DFT results

HfTi2Au (space group P4/mmm) by HSE06 -> density of states within about 0.2 eV of the Fermi level 0.537 states/eV per atom, mean Fermi velocity 2.617 10⁵ m/s, shear modulus (Hill average) 68.44 GPa, Young's modulus (Hill average) 174.7 GPa, elastic constant C11 230.2 GPa, elastic constant C12 62.99 GPa
fluorite-type cobalt disilicide (space group Fm-3m), +4.5% shear deformation between [110] and [001] by r2SCAN+rVV10 -> density of states within about 0.2 eV of the Fermi level 0.328 states/eV per atom, mean Fermi velocity 7.632 10⁵ m/s, energy relative to the unstrained cell 8.236 meV/atom, shear stress 4.557 GPa
Ti2Si (space group I4/mcm) by r2SCAN -> density of states within about 0.2 eV of the Fermi level 0.444 states/eV per atom, Drude plasma energy (mean over directions) 3.131 eV, Drude plasma energy (in the basal plane) 2.579 eV, Drude plasma energy (along c) 4.014 eV, resistivity times mean free path, ρλ (mean over directions) 19.80 10⁻¹⁶ Ω m², resistivity times mean free path, ρλ (in the basal plane) 28.20 10⁻¹⁶ Ω m²
TiCu2Si (space group P4/mmm) by HSE06 (remark: doubtful: it relaxed to a cell whose proportions differ from the given one's by over 8%) -> density of states within about 0.2 eV of the Fermi level 0.313 states/eV per atom, mean Fermi velocity 5.510 10⁵ m/s, shear modulus (Hill average) 58.88 GPa, Young's modulus (Hill average) 154.6 GPa, elastic constant C11 202.2 GPa, elastic constant C12 162.6 GPa
Y4Zr (space group I4/m) by r2SCAN -> density of states within about 0.2 eV of the Fermi level 1.340 states/eV per atom, Drude plasma energy (mean over directions) 2.704 eV, Drude plasma energy (in the basal plane) 2.764 eV, Drude plasma energy (along c) 2.578 eV, resistivity times mean free path, ρλ (mean over directions) 19.42 10⁻¹⁶ Ω m², resistivity times mean free path, ρλ (in the basal plane) 18.82 10⁻¹⁶ Ω m²
HfZrTiTe6 (space group P3m1) by rVV10 -> density of states within about 0.2 eV of the Fermi level 0.414 states/eV per atom
SrMg2Pt (space group R3m) by WC -> density of states within about 0.2 eV of the Fermi level 0.541 states/eV per atom, mean Fermi velocity 5.938 10⁵ m/s
TiWSSe3 (space group P3m1) by LDA -> density of states within about 0.2 eV of the Fermi level 0.333 states/eV per atom
L21 MnFe2Ga by PBEsol (remark: not the ground state) -> density of states within about 0.2 eV of the Fermi level 0.428 states/eV per atom, mean Fermi velocity 1.651 10⁵ m/s, spin polarisation near the Fermi level 75.79 %, largest spin moment on one atom 2.338 μB
MgTlO6Br (space group P312) by PBEsol -> density of states within about 0.2 eV of the Fermi level 0.488 states/eV per atom, shear modulus (Hill average) 42.92 GPa, Young's modulus (Hill average) 114.8 GPa, elastic constant C11 215.0 GPa, elastic constant C12 100.3 GPa, elastic constant C13 68.92 GPa
ScTiP2 (space group P4/mmm) by LDA -> density of states within about 0.2 eV of the Fermi level 0.501 states/eV per atom, mean Fermi velocity 4.754 10⁵ m/s
ScNi2Si2 (space group I4/mmm) by optPBE-vdW -> density of states within about 0.2 eV of the Fermi level 0.701 states/eV per atom
Cu3Al (space group I4/mmm) by LDA -> density of states within about 0.2 eV of the Fermi level 0.305 states/eV per atom, mean Fermi velocity 9.599 10⁵ m/s, energy relative to the Fm-3m structure -21.58 meV/atom
Y4Au3Cd (space group P4/mmm) by HSE06 -> density of states within about 0.2 eV of the Fermi level 0.474 states/eV per atom
MgTi2Cr (space group P4/mmm) by LAK -> density of states within about 0.2 eV of the Fermi level 0.909 states/eV per atom, mean Fermi velocity 1.827 10⁵ m/s
NiPtH6 (space group R-3) by r2SCAN -> density of states within about 0.2 eV of the Fermi level 0.151 states/eV per atom
Pd2Ag3 (space group C2/m) by rVV10 -> density of states within about 0.2 eV of the Fermi level 0.307 states/eV per atom
HfTe2 (hafnium ditelluride) (space group P63mc), cell parameters taken from TiTe2 by LDA -> density of states within about 0.2 eV of the Fermi level 0.375 states/eV per atom
Ca2PdNiZn (space group Imm2), biaxially strained by -1.5% in the (001) plane by r2SCAN+rVV10 -> density of states within about 0.2 eV of the Fermi level 0.439 states/eV per atom, energy relative to the unstrained cell 2.935 meV/atom, mean in-plane stress, positive in tension -1.563 GPa
Li5AgCu4 (space group Cmmm), -0.75% uniaxial strain along [100] by r2SCAN+rVV10 -> density of states within about 0.2 eV of the Fermi level 0.294 states/eV per atom
LaRh3B (space group Pm-3m) by PBEsol -> density of states within about 0.2 eV of the Fermi level 0.707 states/eV per atom
NiCuAl (space group Amm2), on the lattice of NiCuGa by r2SCAN -> density of states within about 0.2 eV of the Fermi level 0.352 states/eV per atom
TaW3Ru2 (space group Cmmm) by r2SCAN -> density of states within about 0.2 eV of the Fermi level 0.973 states/eV per atom, Drude plasma energy (mean over directions) 5.888 eV, resistivity times mean free path, ρλ (mean over directions) 7.346 10⁻¹⁶ Ω m²
PdNi2Ga (space group P4/mmm) by LAK -> density of states within about 0.2 eV of the Fermi level 0.487 states/eV per atom, mean Fermi velocity 3.439 10⁵ m/s, spin polarisation near the Fermi level -55.57 %, largest spin moment on one atom 0.567 μB
Zr5Mo (space group C2/m) by r2SCAN+SOC -> density of states within about 0.2 eV of the Fermi level 1.221 states/eV per atom
face-centered cubic elemental silver by r2SCAN -> density of states within about 0.2 eV of the Fermi level 0.257 states/eV per atom, mean Fermi velocity 14.73 10⁵ m/s, Drude plasma energy (mean over directions) 9.333 eV, resistivity times mean free path, ρλ (mean over directions) 8.500 10⁻¹⁶ Ω m²; vs experiment: plasma energy = 9.1 eV (300 K, infrared Drude fit)
MnP-type NiSi (space group Pnma), +2% biaxial strain in the (100) plane by HSE03 -> density of states within about 0.2 eV of the Fermi level 0.223 states/eV per atom, mean in-plane stress, positive in tension 3.994 GPa
NbTi3CN3 (space group P3m1) by r2SCAN (remark: doubtful: two programs disagree under PBEsol) -> density of states within about 0.2 eV of the Fermi level 0.396 states/eV per atom
TaPt2Ni (space group I4/mmm) by SOGGA11 -> density of states within about 0.2 eV of the Fermi level 0.443 states/eV per atom, mean Fermi velocity 4.465 10⁵ m/s, Drude plasma energy (mean over directions) 4.289 eV, Drude plasma energy (in the basal plane) 4.028 eV, Drude plasma energy (along c) 4.770 eV, resistivity times mean free path, ρλ (mean over directions) 13.74 10⁻¹⁶ Ω m²
Mg3RhCu2 (space group P-3m1) by HISS -> density of states within about 0.2 eV of the Fermi level 0.317 states/eV per atom
Hf2OS (space group P63/mmc) by revTPSS -> density of states within about 0.2 eV of the Fermi level 0.339 states/eV per atom
Heusler LiAg2In (space group Fm-3m) by PBEsol -> density of states within about 0.2 eV of the Fermi level 0.271 states/eV per atom, mean Fermi velocity 12.65 10⁵ m/s, Drude plasma energy (mean over directions) 8.253 eV, resistivity times mean free path, ρλ (mean over directions) 9.332 10⁻¹⁶ Ω m²